Computed values

Compound & Case & Functional & d(Ru_ads–Al_surf), shortest [Å] & d$_{min}$(Ru_ads-Ru_surf) [Å] & d(N_ads–Ru_surf), shortest [Å] & d(C_ads–Ru_surf), shortest [Å] & Longest intra-adsorbate Ru-N bond length [Å] & Longest intra-adsorbate C-N bond length [Å] \\
\hline
Ru(Me-amd)2 adsorbed on Al/Ru-terminated RuAl(110) & Me-amd: N,N'-dimethylacetamidinate & rev-vdW-DF2 & 2.28 & 2.99 & 2.08 & 2.19 & 2.12 & 1.47 \\